Calculated properties

crystal  space group  case  theory  remark  result  lab value
MgV₂O₄  I4₁/a, No. 88  -  r2SCAN+U  -  G-modulus 71 GPa; Young's modulus 187 GPa  -
Bi₂₃Cu₈CmO₄₈  C2, No. 5  -  r2SCAN+U  the magnetic order is undecided  maximum atomic magnetic moment μ_max 6.36 μ_B; magnetisation μ0M 0.07 T; E(lowest non-FM order) − E(FM) 0.0 meV per magnetic atom  -
C40 MoSi₂  -  -  DFT (r2SCAN)  -  G-modulus 165 GPa; Young's modulus 397 GPa  MoSi2 (I4/mmm): Young's modulus = 407 GPa (ceramic, 5% porosity); MoSi2 (tetragonal, I4/mmm): shear modulus = 164.8 GPa (sample density 5.991 g/cm3, about 96% dense)
RbAuTi₂Nb₂O₁₀  P2₁/m, No. 11  -  DFT (r2SCAN)  -  G-modulus 30 GPa; Young's modulus 79 GPa  -
TeSeO₄  P2₁, No. 4  (001) face  r2SCAN+rVV10  -  ionization potential (IP) 8.28 eV  -
Be₁₁Al₂Si₁₁P₂₄  P1, No. 1  (110) face  DFT (r2SCAN)  -  specific surface energy 1.18 J/m²  -
RbZnP  P6₃/mmc, No. 194  -  r2SCAN+rVV10  -  crystal density 3.92 g/cm³; E_hull (compound itself excluded from the hull) -88 meV/atom; atomisation energy per atom 2.57 eV/atom  -
Ti(SO₄)(OH)₂  P2₁/c, No. 14  -  DFT (r2SCAN)  -  E_f -1.80 eV/atom  -
Na2SnSe2  P2/c  (100) surface  DFT (r2SCAN)  -  ionization potential (IP) 3.88 eV  -
TaPd₂  Cmcm, No. 63  (010) face  DFT (r2SCAN)  -  vacuum work function 4.86 eV  -
Ba₃SnO₅  C2, No. 5  -  DFT (r2SCAN)  -  net spin moment 0.00 μ_B/atom  -
Hf₂Ir₂SnTe  P4̄m2, No. 115  (112) face  the study of adsorption in HSE06+D4 (starting from r2SCAN+rVV10's structures)  -  carbon adsorption energy E_ads at the HSE06-D4 level 3.20 eV  -